| Formula | Symmetry | Theory | Result |
|---|---|---|---|
| Na<sub>2</sub>CdMoF<sub>8</sub> | C2/m, no. 12 | r2SCAN+U | valence band effective density of states N<sub>v</sub> at 300 K 1.2e+21 cm^-3; energy separation to the next valence band of the same spin 0.12 eV; E<sub>VBM</sub> − E<sub>VBM</sub>(opposite spin) 1.34 eV |
| Ta<sub>6</sub>NbW | Cmmm, no. 65 | r²SCAN | Im ε<sub>inter</sub> at ħω = 3 eV 17; Im ε<sub>inter</sub> at ħω = 5 eV 17 |
| Rb3PaV2Te6 | C2/m | r2SCAN+rVV10 | formation energy per atom -1.02 eV/atom |
| Ti<sub>5</sub>Ga<sub>2</sub>Sb<sub>2</sub> | Cmce, no. 64 | r²SCAN | 3d orbital population per Ti atom (occupied states) 2.9; centre of gravity of the occupied Ti 3d states with respect to the Fermi energy -1.49 eV; 4s orbital population per Ga atom (occupied states) 1.2; centre of gravity of the occupied Ga 4s states with respect to the Fermi energy -6.83 eV; 4p orbital population per Ga atom (occupied states) 2.6; centre of gravity of the occupied Ga 4p states with respect to the Fermi energy -2.50 eV |